- As$_2$Te$_2$S in R$\bar{3}$m, (0001) facet: r²SCAN+rVV10 CBM depth below vacuum (semi-local functional) 3.88 eV, ionisation energy I at the semilocal level 4.48 eV
- Y$_3$SbO$_7$ in Cmcm, (011) facet: r2SCAN CBM depth below vacuum (semi-local functional) 2.58 eV, ionisation energy I at the semilocal level 6.42 eV
- Ca$_3$V$_2$O$_7$ in Cmc2$_1$, (100) facet: r2SCAN CBM depth below vacuum (semi-local functional) 2.08 eV, ionisation energy I at the semilocal level 2.26 eV
- Nb$_2$F$_5$ in Im$\bar{3}$m, (100) facet: r²SCAN+rVV10 (remark: about 1.1 eV more on a face of like energy) CBM depth below vacuum (semi-local functional) 4.06 eV, ionisation energy I at the semilocal level 4.37 eV
- MgCdSn$_2$P$_4$ in I$\bar{4}$, (110) facet: r²SCAN+rVV10 (remark: about 0.5 eV less on a face of like energy) CBM depth below vacuum (semi-local functional) 4.00 eV, ionisation energy I at the semilocal level 5.54 eV
- Ag$_2$CdGeTe$_4$ in I$\bar{4}$, (102) facet: r²SCAN+rVV10 CBM depth below vacuum (semi-local functional) 4.65 eV, ionisation energy I at the semilocal level 5.14 eV
- Na2SnSe3 in P21/c, (100) surface: r²SCAN+rVV10 CBM depth below vacuum (semi-local functional) 2.91 eV, ionisation energy I at the semilocal level 4.79 eV
- SiS in Cmc21, (010) surface: r²SCAN+rVV10 CBM depth below vacuum (semi-local functional) 4.77 eV, ionisation energy I at the semilocal level 5.02 eV